Calculated properties

Cu on Al's site in alpha-Al2O3 in R-3c (charge +1, spin 1/2, about C1 symmetry, nucleus: Al with 6 O at 1.84 to 1.96 Å, 2.81 Å from the atom with the most spin) was studied in HSE, where its ²⁷Al C_Q equals -1.91 MHz, its EFG asymmetry parameter η equals 0.76, its net unpaired spin inside the atomic Voronoi polyhedron equals -0.002 electrons, its N_s↑ − N_s↓ in the atom's PAW sphere equals -0.001 electrons, its atomic p spin population ρ_p (PAW sphere) equals -0.001 electrons and its N_d↑ − N_d↓ in the atom's PAW sphere equals -0.001 electrons.